Relaxed structures from a DFT study of these cases:
- an N dangling bond (backed by two Si and one Ga) with added F near the interface of Si3N4 on the polar faces of Al0.25Ga0.75N
- an N dangling bond (backed by two Si and one Ga) near the interface of Si3N4 on the polar faces of Al0.25Ga0.75N

They can include metastable forms and reference structures, such as a clean host or a free molecule. Learned potentials proposed many of the starting structures, and made any amorphous part.

A periodic cell (Al20FGa55H21N146Si50, net moment 1 μB), relaxed in r2SCAN:
293
Lattice="11.4786 0 0 -0.4415 11.4701 0 -0.3003 -0.2072 23.7841" pbc="T T T"
N 10.239 1.202 0.441
N 0.091 6.635 0.54
N 9.202 4.425 0.67
N 7.029 1.991 0.773
N 3.875 2.735 0.823
N 0.786 3.523 0.838
N 6.132 5.04 0.751
N 4.386 11.1 0.795
N 1.678 0.408 0.918
N 3.137 5.81 0.93
N 8.345 7.377 0.903
N 5.279 8.05 0.895
N 2.171 8.909 0.854
N 10.612 9.681 0.878
N 7.519 10.428 0.971
Ga 8.773 2.511 1.236
Al 0.448 1.676 1.343
Ga 10.189 7.85 1.348
Al 9.289 10.972 1.314
Ga 6.601 0.295 1.448
Ga 3.402 0.907 1.42
Ga 5.727 3.201 1.391
Ga 10.988 4.874 1.395
Al 4.796 6.274 1.442
Ga 1.837 7.056 1.377
Al 0.89 10.189 1.445
Ga 2.615 4.106 1.455
Ga 7.864 5.573 1.456
Ga 7.02 8.644 1.524
Ga 3.945 9.345 1.491
N 8.816 2.516 3.24
N 9.248 10.938 3.225
N 0.382 1.747 3.255
N 5.685 3.322 3.346
N 10.985 4.844 3.303
N 10.122 7.837 3.294
N 0.889 10.08 3.338
N 6.558 0.208 3.377
N 3.513 0.956 3.366
N 2.596 4.057 3.397
N 7.844 5.547 3.368
N 4.845 6.329 3.362
N 1.758 7.112 3.367
N 6.972 8.612 3.429
N 3.922 9.323 3.414
Ga 1.71 0.448 3.928
Ga 10.12 1.24 3.938
Ga 7.02 2.018 3.935
Ga 9.224 4.285 3.95
Al 3.06 5.828 3.927
Ga 10.568 9.649 3.931
Ga 3.923 2.753 3.982
Ga 0.824 3.513 3.959
Al 6.102 5.055 3.973
Ga -0.01 6.604 3.994
Ga 8.349 7.342 3.981
Al 5.237 8.078 4.007
Al 2.161 8.853 4
Ga 7.479 10.43 3.973
Ga 4.364 11.146 4.03
N 3 5.837 5.845
N 1.698 0.453 5.889
N 10.102 1.217 5.884
N 6.991 1.95 5.895
N 3.898 2.741 5.918
N 0.778 3.534 5.909
N 9.256 4.291 5.893
N 6.107 5.034 5.852
N -0.026 6.55 5.938
N 8.337 7.352 5.91
N 5.195 8.122 5.883
N 2.168 8.843 5.895
N 10.54 9.642 5.876
N 7.426 10.445 5.917
N 4.372 11.123 5.977
Al 6.549 0.204 6.53
Ga 8.764 2.488 6.509
Ga 5.669 3.249 6.532
Ga 2.572 4.041 6.52
Al 10.985 4.792 6.519
Ga 7.874 5.546 6.495
Ga 4.774 6.312 6.516
Al 1.723 7.088 6.498
Ga 10.116 7.865 6.534
Ga 6.976 8.634 6.508
Al 3.894 9.358 6.522
Ga 9.214 10.905 6.543
Ga 3.455 0.956 6.566
Ga 0.387 1.728 6.559
Ga 0.834 10.136 6.553
N 6.523 0.199 8.428
N 8.743 2.482 8.442
N 10.979 4.776 8.408
N 7.811 5.532 8.424
N 1.712 7.086 8.384
N 6.924 8.609 8.445
N 3.902 9.316 8.406
N 3.405 0.985 8.521
N 0.403 1.682 8.522
N 5.614 3.264 8.482
N 2.598 3.989 8.473
N 4.809 6.299 8.468
N 10.091 7.896 8.47
N 0.829 10.178 8.519
N 9.198 10.895 8.488
Ga 9.187 4.288 9.019
Al 6.085 5.012 9.042
Ga -0.055 6.587 9.03
Ga 8.296 7.341 9.007
Al 5.195 8.075 9.027
Ga 10.071 1.216 9.107
Ga 6.966 1.981 9.091
Al 3.88 2.739 9.105
Ga 0.827 3.499 9.127
Ga 3 5.795 9.092
Ga 2.133 8.849 9.127
Ga 7.412 10.392 9.085
Ga 4.292 11.118 9.065
Al 1.699 0.435 9.179
Ga 10.544 9.678 9.199
N 9.169 4.275 10.935
N 6.087 4.972 10.927
N 8.302 7.352 10.909
N 5.156 8.065 10.908
N 10.037 1.266 11.04
N 3.868 2.74 10.998
N 2.925 5.812 11.034
N -0.05 6.622 10.95
N 7.399 10.385 11.041
N 4.229 11.028 10.996
N 1.651 0.429 11.1
N 7.011 1.958 11.056
N 0.785 3.472 11.109
N 2.135 8.8 11.093
N 10.521 9.732 11.212
Ga 10.938 4.837 11.517
Ga 7.826 5.575 11.543
Ga 4.744 6.242 11.547
Ga 6.932 8.568 11.543
Ga 6.431 0.144 11.583
Al 8.76 2.544 11.58
Ga 5.635 3.2 11.634
Ga 10.053 7.88 11.593
Al 3.884 9.253 11.615
Ga 3.44 0.945 11.714
Al 0.317 1.689 11.655
Al 1.642 7.055 11.677
Ga 2.557 4.023 11.791
Ga 9.098 11.004 11.761
Ga 0.89 10.102 11.926
H 0.167 1.527 13.217
H 3.687 1.085 13.29
N 6.048 -0.033 13.404
N 8.927 2.896 13.385
N 10.754 5.163 13.435
N 8.011 5.686 13.446
N 4.917 6.069 13.445
N 6.888 8.209 13.409
N 1.357 7.141 13.537
N 9.907 7.764 13.483
N 3.972 8.683 13.565
N 5.507 3.102 13.709
N 2.87 4.199 13.669
N 8.998 -0.032 13.807
H -0.066 4.494 13.883
Si 9.11 4.517 13.914
Si 8.291 7.323 13.947
N 1.433 9.816 13.885
H 6.469 3.357 13.959
Si 5.391 7.583 14.026
H 4.205 9.608 13.966
Si -0.254 6.807 14.062
Si 4.47 4.602 14.186
Si 2.291 8.364 14.348
Si 5.519 1.29 14.445
H 0.373 2.588 14.399
H 9.281 10.918 14.353
Si 6.917 11.17 14.462
Si 8.798 1.7 14.592
N 0.457 3.394 15.033
N 7.204 1.358 15.117
Si 2.107 3.806 15.154
N 1.237 0.824 15.318
Si 0.841 10.575 15.261
N 9.138 4.305 15.593
N 8.313 7.68 15.649
N 3.205 2.558 15.742
N 5.575 7.643 15.736
N 10.585 10.46 15.678
N 4.612 0.422 15.752
N 10.004 1.807 15.849
N -0.402 6.808 15.802
N 6.567 10.143 15.753
N 4.618 4.727 15.905
Si 10.551 3.456 16.07
H 8.945 5.13 16.14
N 2.688 8.133 16.07
Si -0.215 0.713 16.236
N 1.93 5.247 16.244
Si 6.961 8.542 16.247
Si 2.805 0.918 16.25
Si 9.798 7.75 16.49
Si 4.275 7.944 16.75
N 10.164 9.456 16.72
N 1.79 10.583 16.695
Si 5.226 10.855 16.721
Si 4.399 3.229 16.78
H 6.346 2.053 16.862
Si 3.434 5.364 17.04
Si 0.504 5.847 16.974
N 5.641 2.373 17.533
N 11.009 4.359 17.454
Si 2.555 9.376 17.505
N 4.309 9.546 17.453
H 6.909 6.271 17.718
N 6.76 0.146 17.949
N 2.512 1.385 17.883
N 4.054 6.69 17.928
N -0.169 0.532 17.964
N 9.506 6.934 18.003
N 7.098 8.808 17.965
N 3.482 3.996 18.051
Si 10.277 10.408 18.084
H 2.063 0.642 18.392
N 0.715 6.963 18.371
H 8.689 2.433 18.621
Si 8.063 6.27 18.628
Si 7.326 10.438 18.607
Si 2.644 2.776 18.816
Si 5.903 1.325 18.941
Si 10.096 4.129 18.922
N 8.911 10.946 18.994
N 9.59 2.482 19.087
N 8.41 4.687 19.149
F -0.186 9.721 19.101
Si 10.723 6.838 19.228
Si 10.282 0.974 19.325
N 2.169 8.967 19.372
Si 6.56 8.23 19.548
Si 4.321 6.323 19.634
N 5.025 -0.013 19.846
Si 1.72 7.328 19.806
N 1.279 3.078 19.853
N -0.457 5.221 19.896
N 3.804 2.354 20.014
N 5.476 4.983 19.997
N 6.447 2.577 20.127
N 2.63 5.868 20.087
N 7.619 7.042 20.141
N 4.971 7.981 20.112
N 6.736 9.853 20.14
Si 7.141 4.181 20.207
N 2.176 0.295 20.445
N 10.146 7.975 20.38
Si 1.172 4.725 20.465
Si 4.936 3.428 20.569
Si 3.81 0.791 20.666
Si 4.87 9.801 20.671
Si 1.845 10.064 20.75
Si 1.156 1.608 20.915
N 10.993 1.003 20.974
Si 10.173 9.535 21.091
Si 8.837 7.395 21.312
N 0.92 7.287 21.484
H 0.65 8.239 21.737
N 0.343 9.831 21.721
N 3.327 9.893 21.662
Si 7.365 10.294 21.703
N 8.407 0.461 21.894
N 7.397 4.379 21.983
N 8.613 9.046 22.034
H 7.579 1.04 22.077
N 4.564 3.686 22.242
N 0.815 4.814 22.177
N 9.6 6.064 22.231
N 4.157 0.979 22.343
N 5.704 10.218 22.271
Si 9.855 1.338 22.367
N 1.71 2.292 22.406
N 10.15 3.088 22.383
H 5.528 6.181 22.395
H 0.363 10.609 22.384
Si -0.069 6.241 22.505
Si 8.989 4.433 22.681
Si 5.815 4.781 22.778
Si 4.202 10.89 22.847
Si 3.48 2.447 22.885
Si 0.422 3.355 22.899
H 1.931 8.7 23.617
H 10.33 9.453 23.644
H 8.003 7.197 23.671
H 4.982 7.886 23.658
H 6.959 10.148 23.778

A periodic cell (Al20FGa55H21N146Si50, charge +1), relaxed in r2SCAN:
293
Lattice="11.4786 0 0 -0.4415 11.4701 0 -0.3003 -0.2072 23.7841" pbc="T T T"
N 10.247 1.222 0.552
N 9.175 4.372 0.71
N 7.013 2.002 0.84
N 6.121 5.051 0.761
N -0.011 6.48 0.845
N 3.861 2.775 0.875
N 0.776 3.509 0.897
N 8.327 7.368 0.903
N 5.251 8.078 0.9
N 10.607 9.647 0.861
N 7.535 10.425 0.938
N 4.329 11.153 0.908
N 1.668 0.444 1.023
N 3.112 5.818 0.977
N 2.18 8.913 0.959
Ga 8.762 2.487 1.272
Al 9.288 10.953 1.306
Ga 6.622 0.274 1.432
Al 0.433 1.685 1.421
Ga 5.717 3.214 1.419
Al 4.781 6.296 1.441
Ga 10.142 7.845 1.415
Al 0.868 10.207 1.433
Ga 3.379 0.95 1.49
Ga 2.587 4.119 1.502
Ga 10.924 4.764 1.536
Ga 7.86 5.573 1.457
Ga 1.807 7.045 1.451
Ga 7.018 8.669 1.475
Ga 3.947 9.377 1.553
N 9.245 10.939 3.235
N 0.369 1.76 3.325
N 8.801 2.517 3.281
N 10.1 7.845 3.35
N 6.555 0.21 3.39
N 3.503 0.981 3.434
N 5.67 3.337 3.377
N 2.58 4.069 3.445
N 10.959 4.81 3.421
N 7.836 5.552 3.377
N 4.836 6.345 3.37
N 1.743 7.117 3.428
N 6.961 8.621 3.406
N 0.869 10.084 3.353
N 3.917 9.34 3.468
Ga 1.696 0.448 3.927
Ga 10.101 1.237 3.946
Ga 7.008 2.019 3.92
Al 3.055 5.841 3.935
Ga 10.554 9.659 3.934
Ga 7.476 10.431 3.947
Ga 3.914 2.775 4.006
Ga 0.817 3.51 4.013
Ga 9.188 4.278 3.989
Al 6.094 5.072 3.967
Ga -0.033 6.602 4.01
Ga 8.323 7.354 3.973
Al 5.239 8.092 3.999
Al 2.147 8.867 4.004
Ga 4.368 11.166 4.035
N 1.693 0.464 5.912
N 10.091 1.226 5.898
N 6.985 1.967 5.898
N 9.239 4.304 5.927
N 6.103 5.056 5.851
N 2.995 5.852 5.856
N 8.323 7.369 5.908
N 5.196 8.139 5.88
N 2.159 8.859 5.902
N 10.529 9.658 5.883
N 7.424 10.457 5.906
N 3.894 2.761 5.954
N 0.775 3.546 5.955
N -0.039 6.563 5.96
N 4.369 11.143 5.999
Al 6.557 0.22 6.496
Ga 3.45 0.971 6.542
Ga 0.372 1.739 6.541
Ga 8.759 2.499 6.494
Ga 5.676 3.273 6.505
Ga 2.564 4.065 6.513
Al 10.974 4.806 6.516
Ga 7.867 5.571 6.479
Ga 4.769 6.333 6.484
Al 1.713 7.104 6.477
Ga 10.101 7.881 6.511
Ga 6.974 8.655 6.483
Al 3.888 9.369 6.487
Ga 0.82 10.142 6.523
Ga 9.204 10.916 6.527
N 6.541 0.225 8.404
N 8.752 2.504 8.431
N 10.978 4.792 8.409
N 7.814 5.567 8.409
N 4.8 6.328 8.435
N 1.706 7.107 8.369
N 6.923 8.638 8.425
N 3.897 9.33 8.382
N 0.387 1.705 8.511
N 5.626 3.305 8.469
N 2.592 4.015 8.474
N 10.079 7.919 8.454
N 0.811 10.185 8.495
N 9.191 10.914 8.481
N 3.405 1.003 8.556
Ga 6.981 2.014 9.034
Al 3.895 2.791 9.026
Ga 9.181 4.315 8.984
Al 6.089 5.07 8.988
Ga 3.002 5.826 9.048
Ga -0.068 6.611 8.983
Ga 8.29 7.371 8.977
Al 5.202 8.092 8.975
Ga 4.334 11.115 8.963
Al 1.653 0.442 9.086
Ga 10.063 1.23 9.082
Ga 0.82 3.516 9.1
Ga 2.122 8.871 9.074
Ga 7.415 10.407 9.059
Ga 10.528 9.69 9.163
N 5.166 8.098 10.85
N 9.166 4.309 10.905
N 6.09 5.075 10.868
N -0.066 6.65 10.902
N 8.293 7.396 10.885
N 4.277 11.049 10.944
N 1.642 0.441 11.037
N 10.044 1.276 11.024
N 7.032 2.017 10.995
N 3.903 2.768 10.967
N 2.929 5.836 10.992
N 7.387 10.415 11.029
N 0.791 3.478 11.102
N 2.13 8.838 11.052
Ga 3.445 0.948 11.213
N 10.512 9.76 11.188
Ga 6.467 0.216 11.531
Al 8.785 2.574 11.527
Ga 5.69 3.311 11.489
Ga 10.939 4.864 11.457
Ga 7.841 5.625 11.502
Ga 4.736 6.31 11.513
Ga 6.922 8.595 11.527
Al 3.894 9.275 11.513
Al 0.313 1.699 11.626
Al 1.627 7.075 11.585
Ga 10.039 7.906 11.553
Ga 2.561 4.058 11.731
Ga 9.086 11.018 11.742
Ga 0.862 10.12 11.868
H 0.238 1.376 13.186
N 9.013 2.892 13.334
N 6.079 0.332 13.355
N 10.761 5.191 13.367
N 8.001 5.686 13.428
N 4.83 6.203 13.43
N 1.344 7.164 13.435
N 9.877 7.785 13.438
N 6.872 8.239 13.4
N 3.995 8.812 13.416
N 5.78 3.504 13.507
N 2.963 4.132 13.589
H 6.653 4.051 13.597
N 8.931 -0.032 13.81
H -0.063 4.506 13.802
Si 9.145 4.532 13.866
Si 8.268 7.347 13.943
H 4.156 9.725 13.867
N 1.349 9.845 13.855
Si -0.275 6.832 13.985
Si 5.365 7.681 14.032
Si 4.498 4.708 14.136
Si 2.305 8.409 14.131
Si 5.956 1.851 14.203
H 0.347 2.501 14.257
H 9.156 10.857 14.361
Si 8.9 1.697 14.541
Si 6.818 11.29 14.502
N 0.45 3.321 14.869
H 4.757 1.788 14.973
Si 2.08 3.785 15.009
N 7.328 1.499 15.176
Si 0.606 10.413 15.254
N 1.165 0.631 15.512
N 9.186 4.276 15.53
N 8.28 7.726 15.642
N 3.083 2.585 15.748
N -0.454 6.775 15.704
N 2.861 8.346 15.745
N 6.379 10.175 15.704
N 10.376 10.371 15.733
N 10.027 1.772 15.836
N 5.549 7.622 15.77
N 4.585 4.719 15.886
Si 10.589 3.398 15.986
N 1.888 5.226 16.025
H 8.967 5.047 16.142
N 3.974 -0.126 16.203
Si 11.109 0.606 16.349
Si 2.644 1.077 16.295
Si 6.919 8.568 16.289
Si 9.764 7.697 16.495
Si 4.2 7.906 16.746
Si 2.84 9.83 16.683
H 6.3 2.007 16.806
Si 4.352 3.207 16.756
Si 0.458 5.752 16.793
N 10.073 9.377 16.843
N 1.188 9.923 16.914
Si 5.157 10.778 16.889
Si 3.299 5.3 16.958
N 11.073 4.242 17.371
N 5.531 2.218 17.454
N 4.274 9.411 17.568
H 7.006 6.191 17.767
Si -0.228 10.123 17.831
N 2.35 1.401 17.925
N 3.593 6.726 17.898
N 6.793 0.083 17.973
N 11.221 0.301 18.019
N 3.404 3.975 17.997
N 9.599 6.777 17.952
N 7.052 8.796 18.003
N 0.812 6.808 18.14
H 2.103 0.625 18.523
Si 8.171 6.174 18.673
Si 7.326 10.366 18.725
Si 5.979 1.331 18.93
Si 2.616 2.774 18.873
Si 10.193 3.943 18.892
H 8.735 2.286 19.09
N 9.748 2.299 19.106
Si 10.882 6.619 19.101
Si 2.214 7.134 19.078
N 8.508 4.561 19.16
F -0.218 9.757 19.346
Si 10.316 0.711 19.453
Si 6.529 8.079 19.633
N 8.717 10.908 19.571
N -0.352 5.065 19.806
Si 4.402 6.048 19.827
N 5.143 0.121 19.892
N 3.861 2.356 19.967
N 1.308 3.019 19.958
N 5.555 4.787 19.96
N 5.02 7.555 20.022
N 1.853 8.518 20.038
N 6.572 2.49 20.101
N 2.616 5.753 20.106
N 7.837 7.053 20.118
Si 7.237 4.093 20.229
N 6.697 9.713 20.286
N 2.267 0.254 20.421
N 10.576 7.652 20.366
Si 5.043 3.289 20.624
Si 1.179 4.68 20.554
Si 3.849 0.824 20.701
Si 2.073 10.049 20.922
Si 1.201 1.537 20.991
Si 5.23 10.336 20.997
N 11.088 0.852 21.095
Si 0.431 8.345 21.113
Si 8.223 10.261 21.192
Si 9.101 7.43 21.28
N 3.601 9.985 21.665
H 0.005 10.625 21.74
N 0.654 9.854 21.859
N 8.623 0.318 22.03
N 7.41 4.304 21.995
N 8.819 8.924 21.995
N 4.599 3.66 22.253
N 0.773 4.829 22.252
N 9.598 5.986 22.321
N 4.066 1.042 22.386
N 10.179 3.039 22.425
H 5.568 6.141 22.355
H 7.723 0.407 22.518
Si 9.934 1.287 22.473
N 1.708 2.297 22.466
N 0.681 7.449 22.516
N 5.798 10.716 22.529
Si 8.989 4.372 22.719
Si 5.846 4.757 22.794
Si 3.444 2.495 22.942
Si -0.218 6.105 22.877
Si 0.41 3.34 22.953
Si 4.231 11.037 22.986
H 0.563 8.146 23.23
H 10.218 9.398 23.616
H 8.036 7.215 23.669
H 4.922 7.934 23.663
H 2.035 8.71 23.735
H 6.974 10.237 23.707

A periodic cell (Al20FGa55H21N146Si50, net moment 1 μB), relaxed in r2SCAN:
293
Lattice="11.4786 0 0 -0.4415 11.4701 0 -0.3003 -0.2072 23.7841" pbc="T T T"
H 7.237 10.343 0.03
N 10.197 1.181 0.517
N 9.147 4.384 0.686
N 0.013 6.58 0.685
N 6.987 1.971 0.79
N 3.83 2.723 0.844
N 6.092 5.028 0.755
N 10.556 9.659 0.839
N 4.32 11.088 0.808
N 0.741 3.52 0.879
N 8.294 7.368 0.938
N 5.23 8.039 0.907
N 2.117 8.885 0.883
N 1.636 0.404 0.957
N 3.082 5.8 0.957
N 7.463 10.415 1.013
Ga 8.735 2.488 1.254
Al 9.245 10.954 1.327
Ga 3.36 0.898 1.438
Al 0.404 1.666 1.372
Ga 5.688 3.19 1.39
Ga 7.829 5.564 1.449
Al 4.753 6.261 1.439
Ga 1.784 7.041 1.427
Ga 10.121 7.845 1.383
Al 0.834 10.176 1.428
Ga 6.541 0.278 1.451
Ga 2.571 4.093 1.475
Ga 10.913 4.834 1.451
Ga 6.972 8.626 1.54
Ga 3.893 9.33 1.497
N 9.22 10.926 3.243
N 0.353 1.743 3.284
N 8.782 2.505 3.264
N 10.09 7.836 3.329
N 0.852 10.069 3.338
N 6.525 0.202 3.39
N 3.486 0.95 3.387
N 5.658 3.315 3.353
N 2.569 4.048 3.42
N 10.948 4.824 3.354
N 7.817 5.538 3.374
N 4.816 6.32 3.368
N 1.73 7.101 3.411
N 3.89 9.315 3.426
N 6.937 8.606 3.451
Ga 1.681 0.439 3.921
Ga 10.089 1.233 3.946
Ga 6.991 2.011 3.937
Al 3.039 5.818 3.935
Ga 10.539 9.645 3.942
Ga 3.901 2.748 3.988
Ga 0.799 3.504 3.979
Ga 9.184 4.272 3.969
Al 6.079 5.049 3.97
Ga -0.044 6.594 4.008
Ga 8.315 7.332 3.982
Al 5.207 8.07 4.009
Al 2.132 8.851 4.004
Ga 7.449 10.424 3.971
Ga 4.338 11.137 4.034
N 1.689 0.457 5.892
N 10.09 1.222 5.899
N 6.982 1.953 5.907
N 3.894 2.743 5.93
N 0.771 3.533 5.929
N 9.241 4.289 5.913
N 6.1 5.032 5.854
N 2.996 5.832 5.857
N 8.323 7.349 5.916
N 5.183 8.12 5.889
N 2.159 8.847 5.904
N 10.527 9.648 5.889
N 7.416 10.449 5.921
N -0.039 6.549 5.956
N 4.364 11.123 5.986
Al 6.543 0.209 6.526
Ga 8.754 2.49 6.521
Ga 5.665 3.252 6.537
Ga 2.566 4.039 6.521
Al 10.974 4.787 6.521
Ga 7.862 5.545 6.497
Ga 4.772 6.308 6.511
Al 1.717 7.087 6.486
Ga 10.101 7.868 6.524
Ga 6.968 8.638 6.493
Al 3.891 9.36 6.517
Ga 0.826 10.143 6.539
Ga 9.201 10.914 6.542
Ga 3.449 0.959 6.557
Ga 0.377 1.73 6.56
N 6.536 0.213 8.429
N 10.985 4.773 8.412
N 7.818 5.539 8.43
N 1.724 7.087 8.377
N 6.938 8.623 8.432
N 3.924 9.324 8.407
N 3.418 0.998 8.518
N 0.41 1.695 8.53
N 8.752 2.494 8.462
N 5.629 3.275 8.496
N 2.608 3.994 8.48
N 4.83 6.301 8.466
N 10.091 7.907 8.463
N 0.841 10.193 8.507
N 9.201 10.916 8.491
Ga 9.193 4.304 9.03
Ga -0.055 6.589 8.987
Ga 8.294 7.347 8.991
Al 5.224 8.075 9.007
Ga 4.31 11.139 9.045
Ga 10.083 1.232 9.117
Ga 6.978 1.99 9.097
Al 3.897 2.749 9.102
Ga 0.84 3.509 9.132
Al 6.104 5.021 9.057
Ga 3.027 5.799 9.069
Ga 2.147 8.861 9.076
Ga 7.419 10.401 9.077
Al 1.714 0.454 9.157
Ga 10.553 9.696 9.159
N -0.045 6.634 10.902
N 8.307 7.363 10.894
N 5.217 8.065 10.888
N 3.904 2.756 11
N 9.193 4.309 10.952
N 6.125 4.99 10.955
N 2.97 5.827 11.014
N 2.176 8.819 11.046
N 7.42 10.4 11.039
N 4.268 11.058 10.983
N 1.687 0.458 11.077
N 10.066 1.293 11.064
N 7.039 1.973 11.071
N 0.822 3.491 11.132
N 10.552 9.76 11.169
Ga 10.968 4.857 11.518
Ga 10.057 7.908 11.505
Al 3.944 9.273 11.515
Ga 6.462 0.163 11.593
Al 8.784 2.581 11.588
Ga 5.667 3.218 11.638
Ga 7.86 5.607 11.596
Ga 4.78 6.261 11.561
Al 1.658 7.063 11.554
Ga 6.975 8.586 11.558
Ga 3.473 0.964 11.705
Al 0.354 1.705 11.662
Ga 9.121 11.015 11.742
Ga 2.612 4.049 11.786
Ga 0.925 10.136 11.83
H 0.271 1.488 13.238
H 3.712 1.111 13.285
N 6.073 -0.011 13.428
N 8.934 2.956 13.393
N 10.807 5.239 13.436
N 1.373 7.193 13.395
N 9.922 7.87 13.387
N 4.098 8.751 13.438
N 8.082 5.763 13.514
N 4.992 6.114 13.473
N 6.972 8.281 13.459
N 5.587 3.129 13.735
N 2.983 4.246 13.657
N 9.007 -0.049 13.778
H 4.312 9.697 13.806
N 1.575 9.876 13.802
H 6.565 3.365 13.946
H -0.003 4.604 13.921
Si -0.256 6.938 13.932
Si 9.18 4.574 13.96
Si 8.385 7.414 14.005
Si 5.473 7.634 14.032
Si 2.427 8.396 14.059
Si 4.58 4.641 14.242
H 0.443 2.647 14.347
H 9.302 10.93 14.322
Si 5.603 1.333 14.458
Si 8.852 1.696 14.539
Si 6.945 11.161 14.482
N 0.557 3.4 15.035
N 7.266 1.363 15.135
Si 2.176 3.883 15.11
Si 0.954 10.554 15.192
N 1.524 0.754 15.465
N 9.331 4.362 15.611
N 10.738 10.543 15.634
N 10.116 1.757 15.677
N 3.359 2.728 15.739
N -0.198 7.124 15.667
N 2.779 7.823 15.65
N 8.511 7.825 15.739
N 4.645 0.446 15.796
N 5.62 7.719 15.753
N 6.575 10.161 15.798
N 4.787 4.783 15.993
Si 10.64 3.384 16.127
Si 1.42 6.825 16.142
Si -0.129 0.75 16.193
Si 3.005 1.178 16.209
N 2.06 5.283 16.166
H 9.148 5.101 16.274
Si 7.048 8.566 16.304
Si 4.225 7.936 16.675
Si 9.935 7.565 16.756
Si 5.266 10.86 16.787
Si 4.525 3.307 16.88
N 1.392 9.958 16.904
H 6.394 2.043 16.954
Si 3.505 5.35 17.083
Si -0.308 10.155 17.262
N 4.146 9.538 17.39
H 6.935 6.247 17.54
N 5.652 2.305 17.61
N 10.875 3.586 17.706
F 1.354 7.336 17.656
N -0.169 0.277 17.932
N 2.552 1.371 17.857
N 9.573 6.33 17.894
N 4.017 6.735 17.93
N 10.463 8.803 17.898
N 7.139 8.799 18.002
Si 2.521 9.39 17.981
N 6.845 0.094 18.053
N 3.45 3.998 18.091
H 1.865 0.701 18.181
H 8.549 1.685 18.42
Si 7.993 5.964 18.521
Si 7.433 10.364 18.743
Si 2.547 2.776 18.849
Si 9.678 3.548 18.848
N 8.049 4.299 18.889
Si 5.914 1.266 19.038
N 9.216 1.886 19.167
Si 10.559 6.199 19.331
Si 10.295 0.588 19.371
N 9.045 10.515 19.41
N 2.02 8.845 19.52
N 0.788 6.019 19.592
Si 6.64 8.176 19.568
Si 10.203 9.155 19.61
Si 4.452 6.44 19.672
N 4.928 -0.051 19.816
N 1.152 3 19.867
N 10.289 4.629 20.045
N 5.424 4.947 19.986
N 7.6 6.845 20.015
N 3.661 2.365 20.073
N 5.028 8.036 20.078
N 6.272 2.489 20.246
Si 7.011 4.053 20.203
N 10.045 7.596 20.23
N 6.686 9.82 20.185
Si 0.488 4.506 20.406
Si 1.68 7.227 20.436
N 2.11 0.313 20.462
Si 4.8 3.435 20.61
Si 3.743 0.787 20.685
N 3.078 6.299 20.666
N -0.075 9.847 20.701
Si 4.844 9.786 20.692
Si 1.667 10.094 20.705
Si 1.083 1.6 20.966
N 10.954 0.92 21.051
H -0.489 10.683 21.128
Si 8.753 7.321 21.331
N 3.173 9.889 21.655
Si 7.316 10.098 21.784
H 0.266 8.374 21.886
N 7.354 4.325 21.965
N 0.795 7.503 21.965
N 8.383 0.267 22.071
N 0.599 4.822 22.145
N 8.244 8.722 22.128
N 4.493 3.695 22.282
N 9.521 6.048 22.346
N 5.581 10.183 22.283
H 7.565 0.798 22.393
N 4.091 0.971 22.356
Si 9.8 1.243 22.426
N 1.646 2.311 22.442
N 10.093 2.997 22.448
H 5.519 6.165 22.391
Si 8.945 4.384 22.677
Si -0.206 6.252 22.689
Si 5.783 4.763 22.778
Si 3.415 2.446 22.903
Si 0.342 3.349 22.945
Si 4.091 10.861 22.852
H 1.86 8.598 23.645
H 10.197 9.419 23.599
H 7.968 7.296 23.707
H 4.953 7.888 23.67
